formula & system & method & remark & result \\
\hline
amorphous Si$_3$N$_4$ with surface densities of 4.3 NH$_2$ and 4.3 NH per nm² & Mo(CO)6 adsorbed on a full inhibitor layer of methanesulfonic acid (bound by MeSO3H + NH2* → CH3SO3* + NH3; 3.4 per nm²), less one molecule per cell,, A = 1.16 nm², P = 10 Pa & transition-state theory on r²SCAN+rVV10 & not checked against measurements; one patch of a glass that a learned potential made; the slab has a lower form; with estimated vibrations & log10 θ$_{eq}$ of the intact molecule at 250 °C, neglecting reactions -6.7 \\
amorphous SiO$_2$ with 4.1 OH per 100 Å² of surface & HfI4 adsorbed on a full inhibitor layer of butylphosphonic acid (bound by BuPO3H2 + OH* → PC4H10O3* + H2O; 3.4 per nm²), less one molecule per cell,, A = 1.45 nm², P = 10 Pa & transition-state theory on HSE06-D3(BJ)//r²SCAN+rVV10 & not checked against measurements; one patch of a glass that a learned potential made; the slab has a lower form; with estimated vibrations & log10 θ$_{eq}$ of the intact molecule at 250 °C, neglecting reactions 0.0 \\
bare W(110) & Si2Cl6 adsorbed on a full inhibitor layer of aniline (bound by aniline → C6H6N* + ½ H2; 2.0 per nm²), less one molecule per cell,, 1.48 nm² cell, gas at 10 Pa & transition-state theory on rev-vdW-DF2//r²SCAN+rVV10 & not checked against measurements; a better pose may have been missed; with estimated vibrations & log10 θ$_{eq}$ of the intact molecule at 400 °C, neglecting reactions -8.8 \\
clean ruthenium (0001) surface & trimethylaluminium adsorbed on a full inhibitor layer of bis(dimethylamino)dimethylsilane (bound by SiMe2(NMe2)2 → SiC6H17N2* + ½ H2; 1.9 per nm²), less one molecule per cell,, A = 1.57 nm², P = 10 Pa & transition-state theory on optB88-vdW//r²SCAN+rVV10 & not checked against measurements; with estimated vibrations & log10 θ$_{eq}$ of the intact molecule at 250 °C, neglecting reactions 0.0 \\
amorphous Al$_2$O$_3$ with 7.2 OH per 100 Å² of surface & CF3C2H4SH adsorbed, A = 1.11 nm², P = 10 Pa & transition-state theory on optB88-vdW//r²SCAN+rVV10 & not checked against measurements; one patch of a glass that a learned potential made; the slab has a lower form & log10 θ$_{eq}$ of the intact molecule at 250 °C, neglecting reactions -4.7 \\
bare TiN(100) slab & tetraisopropoxohafnium adsorbed, A = 1.78 nm², P = 10 Pa & transition-state theory on rev-vdW-DF2//r²SCAN+rVV10 & not checked against measurements & log10 θ$_{eq}$ of the intact molecule at 250 °C, neglecting reactions 0.0 \\